Computed values

We ran r²SCAN+rVV10 on tetragonal CoIrGe<sub>4</sub>(101) surface [P4/mmm] (13.3 Å film) and found that its work function is 4.84 eV. When CsCl-type AgSc(110) surface (9.6 Å film) is calculated with PBEsol, the work function is 3.65 eV.